Simulation summary

Crystal	Space group	Case	Functional	Remark	Maximum zone-center phonon frequency (no LO-TO splitting) [cm⁻¹]
BaZn3O4 (barium zinc oxide)	Cmmm	-	N12	without LO-TO splitting	599
Sc2SSeTe	P21/m	-	r²SCAN+D3(BJ)	without LO-TO splitting	333
In2NP	P3m1	at 0.5 GPa	r2SCAN	without LO-TO splitting	543
Pt2IBr3	P1	-3% biaxial strain in the (001) plane	PBEsol	without LO-TO splitting	245
intermetallic V2Cr3	I4/mmm	-	MACE-MPA-0 (machine-learned potential)	without LO-TO splitting	312
Rb2ScGaBr6 (rubidium scandium gallium bromide)	R-3	-	PET-OMAD-S (machine-learned potential)	without LO-TO splitting	225
BaFeRhP2 (barium iron rhodium phosphide)	I-4m2	-	PBEsol	without LO-TO splitting	405
KCdTlCl6 (potassium cadmium thallium chloride)	P312	-	LDA	doubtful: it relaxed to a cell whose proportions differ from the given one's by over 8%; without LO-TO splitting	252